Calculated properties

Calculations on the reaction Si-O + H2S → Si-SH + H-O of one molecule with one Si-O bond in organosilicate glass (SiCOH) with CH2 as a quarter of its bridges (modelled as Si32C16O48H32) (at one 1.62 Å bond picked as typical, with the attacked Si bonded to 3 O and 1 C, and the leaving O to 2 Si at an angle of 133° to the bond) with r2SCAN+rVV10 (remark: this method missed its lab check on reaction energies; the glass is a bond-switching model; the attacked bond doesn't fully break) yield a reaction free energy (25 °C, 1 bar of each gas) of 2.39 eV, a reaction free energy (400 °C, 1 bar of each gas) of 3.03 eV and a reaction free energy (900 °C, 1 bar of each gas) of 3.84 eV.

Calculations on the reaction Ge-Se + H2S → Ge-SH + H-Se of one molecule with one Ge-Se bond in GeSe2 in non-crystalline form (breaking one 2.44 Å bond, chosen for its low saddle-point energy, between an attacked Ge with 2 Se ligands and a leaving Se linking 2 Ge at an angle of 94°) with r2SCAN+rVV10 (remark: this method missed its lab check on reaction energies; a learned potential made the glass; the attacked bond doesn't fully break) yield a reaction free energy (25 °C, 1 bar of each gas) of 0.71 eV, a reaction free energy (400 °C, 1 bar of each gas) of 1.29 eV and a reaction free energy (900 °C, 1 bar of each gas) of 1.99 eV.

Calculations on the reaction Si-O + CH3OH → Si-OCH3 + H-O of one molecule with one Si-O bond in borophosphosilicate glass with three B and two P to 14 Si (modelled as Si28B6P4O75) (at one 1.61 Å bond picked as typical, with the attacked Si bonded to 4 O, and the leaving O to 2 Si at an angle of 137° to the bond) with r2SCAN+rVV10 (remark: this method missed its lab check on reaction energies; the glass is a bond-switching model) yield a reaction free energy (25 °C, 1 bar of each gas) of 1.06 eV, a reaction free energy (400 °C, 1 bar of each gas) of 1.75 eV and a reaction free energy (900 °C, 1 bar of each gas) of 2.61 eV.

Calculations on the reaction Nb-O + HF → Nb-F + H-O of one molecule with one Nb-O bond in Nb2O5 in non-crystalline form (breaking one 3.99 Å bond, chosen for its low saddle-point energy, between an attacked Nb with 6 O ligands and a leaving O linking 2 Nb at 55° and 167° to the bond) with r2SCAN+rVV10 (remark: this method missed its lab check on reaction energies; a learned potential made the glass; other bonds change too; the search is unsure in glasses with a metal; the molecule falls apart with no barrier; the attacked bond doesn't fully break; counted from a lower form of the glass) yield a reaction free energy (25 °C, 1 bar of each gas) of -1.02 eV, a reaction free energy (400 °C, 1 bar of each gas) of -0.47 eV and a reaction free energy (900 °C, 1 bar of each gas) of 0.23 eV.

Calculations on the reaction Si-N + H2S → Si-SH + H-N of one molecule with one Si-N bond in Si2N2O in non-crystalline form (for one typical Si–N bond of length 1.73 Å, Si bound to 1 O and 3 N, departing N bound to 3 Si, Si–N–Si angles of 108° and 111° to this bond) with r2SCAN+rVV10 (remark: this method missed its lab check on reaction energies; a learned potential made the glass; the attacked bond doesn't fully break) yield a reaction free energy (25 °C, 1 bar of each gas) of 4.14 eV, a reaction free energy (400 °C, 1 bar of each gas) of 4.81 eV and a reaction free energy (900 °C, 1 bar of each gas) of 5.66 eV.